| Formula | Symmetry | System | experiment | Functional | Remark | Result |
|---|---|---|---|---|---|---|
| (010) orthorhombic BaSr₂Ga₂Si₂ surface | Immm | film 12.1 angstroms in thickness | - | r²SCAN | - | mean distance to the nearest neighbour 2.847 Å; distance between the film's outermost nuclei 10.02 Å; shortest distance between two atoms 2.455 Å |
| monoclinic In₇GaAs₇Sb | Cm | Gaᵢ⁰ defect, periodic cell with 32 atoms | - | r²SCAN+D3(BJ)-ATM | - | theoretical gap between filled and empty levels 0.000 eV |
| HfZr2Ga2 | P4/mbm | (100) surface, 10.8 Å film | - | MS-PBEl | doubtful: it includes the strain energy of another functional's geometry | surface energy 2.14 J/m2 |
| KAuS3 | C2/c | (001) surface, 3.4 Å film | - | HSE06 | - | surface energy 0.08 J/m2 |
| monoclinic YIn₂GaAl₃N₇ | Cm | - | - | PET-MAD-S 1.6 (machine-learned potential) | - | shear modulus (Hill average) 74.40 GPa; Young's modulus (Hill average) 193.9 GPa; highest zone-centre vibration of the computed cell 762.7 cm⁻¹; energy of mixing from In3GaAl3N7 and Y3GaAl3N7 in the Cm structure 1.897 meV/atom; Poisson's ratio (Hill average) 0.303; longitudinal speed of sound in a polycrystal 7.100 km/s |
| MnP-type platinum silicide | - | Re_Pt defect, 1 of 16 replaced | - | BEEF-vdW | - | density of states within about 0.4 eV of the Fermi level 0.256 states/eV per atom |
| triclinic Mo₂RuSe₄ | P-1 | Nb_Mo defect (site 1 of 2), 1 of 8 replaced | undoped Mo2RuSe4 (Chevrel phase, R-3): band gap = 1.3 eV | r²SCAN | - | theoretical widest gap near the Fermi level 0.540 eV; theoretical gap between filled and empty levels 0.000 eV |
| tetragonal Zr₄NbN₄ | I4/m | Zrᵢ⁰ defect, supercell size: 36 atoms, reference: pure elements | - | PET-MAD-S 1.6 (machine-learned potential) | - | defect formation energy 8.15 eV |
| Na3TeH | Pm-3m | Sb substituting for Te, 1 in 8 | - | PBEsol | - | net spin moment of the cell 1 μB; largest spin moment on one atom 0.488 μB |
| tetragonal Ba₄P₂S | I4₁/amd | Pᵢ⁰ defect, supercell size: 28 atoms, reference: pure elements | - | HSE06 | doubtful: it includes the strain energy of another functional's geometry | defect formation energy 0.57 eV |
| monoclinic copper(I) telluride | C2/m | V_Cu⁰ defect (11-fold site), in the tellurium-rich limit, using a cell of 24 atoms | - | HSE06+D3(BJ) | doubtful: it includes the strain energy of another functional's geometry | defect formation energy 0.43 eV |
| orthorhombic pentaniobium trisilicide | Fmmm | Hf_Nb defect (4-fold site), 1 of 20 replaced | - | r²SCAN | - | lattice constant a 9.336 Å; lattice constant b 9.337 Å; lattice constant c 11.89 Å; mean distance from the doped site to its 4 nearest neighbours 2.613 Å; change in volume per atom 0.554 % |
| ZrCuGa | Imm2 | neutral Cu-on-Ga antisite, 24-atom cell, from the pure elements | - | SOGGA | doubtful: it includes the strain energy of another functional's geometry | defect formation energy 1.47 eV |
| Mo2Al | P-3m1 | - | - | PBEsol | - | density of states within about 0.4 eV of the Fermi level 0.505 states/eV per atom |
| monoclinic Rb₂TaF₂Br₄ | C2/m | - | - | r²SCAN | - | lattice constant a 9.549 Å; lattice constant b 10.59 Å; lattice constant c 7.019 Å; density 4.359 g/cm³; mean distance to the nearest neighbour 2.492 Å; β of the conventional cell 130.4 ° |
| Al2SiS | I-42d | Se substituting for S, 10% Se | - | DD-r²SCANH | - | theoretical widest gap near the Fermi level 1.941 eV; theoretical gap between filled and empty levels 1.941 eV |
| Fe5As | Cmmm | (010) surface, 11.8 Å film | - | HSE12s | - | net moment 2.51 μB/atom |
| CaNbO3 | Pnma | (001) surface, 10.9 Å film | - | HSE06 | - | theoretical band gap 0.00 eV |
| hexagonal SnMoTe₄ | P-6m2 | Hᵢ⁰ defect, periodic cell with 24 atoms | - | r²SCAN+rVV10 | - | density of states within about 0.4 eV of the Fermi level 0.343 states/eV per atom |
| trigonal Cd₅ZnS₅Te | P3m1 | Hg_Cd defect (site 3 of 5), 1 of 20 replaced | - | r²SCAN | - | substitution energy 1.22 eV |
| Np2Rh2In | P4/mbm | - | - | PBEsol | - | lattice constant a 7.480 Å; lattice constant c 3.548 Å; density 13.30 g/cm³; mean distance to the nearest neighbour 2.773 Å; shortest distance between two atoms 2.748 Å |
| orthorhombic NbPb₂ | Fddd | - | - | r²SCAN | - | volume 24.3 Å³/atom |
| tetragonal BaAg₂InSe₄ | I-42m | - | - | PET-MAD-S 1.6 (machine-learned potential) | - | shear modulus (Hill average) 16.23 GPa; Young's modulus (Hill average) 43.33 GPa; elastic constant C11 80.38 GPa; elastic constant C12 54.02 GPa; elastic constant C13 26.34 GPa; elastic constant C33 48.10 GPa |
| HfZr | P-6m2 | neutral Hf vacancy, under +3% of biaxial strain in the (0001) plane, 36-atom cell | - | TPSS | - | density of states within about 0.4 eV of the Fermi level 0.993 states/eV per atom |
| rhombohedral Sn₃PtS₇Te | R3m | Cr_Pt defect, 1 of 4 replaced | - | r²SCAN | doubtful: the moment doesn't fit the electron count, so bands are partly filled on this k-mesh | net spin moment of the cell 2.253 μB; largest spin moment on one atom 2.855 μB |
| monoclinic ordered RhAs₀.₅Sb₀.₅ | P2₁/c | - | - | PBEsol | without LO-TO splitting | top optical phonon 249 cm-1 |
| tetragonal Ti₅Mn₄Co | P4/mmm | - | - | PBEsol+DMFT | - | largest lasting moment of a d shell in the paramagnet 0.739 μB; largest instantaneous moment of a d shell 2.114 μB; mass enhancement of the quasiparticles 1.524 |
| (100) tetragonal Mo₄Cr₃ surface | I4/mmm | film 4.5 angstroms in thickness | - | PBEsol | - | surface energy 3.47 J/m2 |
| hexagonal Ti₄AlN₃ | P6₃/mmc | W_Al defect, 25% W substitution | - | BEEF-vdW | - | theoretical gap between filled and empty levels 0.000 eV |
| Ta3Sn | Pm-3n | Mn substituting for Sn, 1 in 8 | - | r²SCAN | - | density of states within about 0.4 eV of the Fermi level 0.900 states/eV per atom |
| GaSi3C3N | Pm | neutral Ga vacancy, 32-atom cell, from the pure elements | - | TM | doubtful: it includes the strain energy of another functional's geometry | defect formation energy 5.71 eV |
| CaIrGa3 | I4mm | (100) surface, 6.3 Å film | - | HSE06 | - | theoretical band gap 0.00 eV |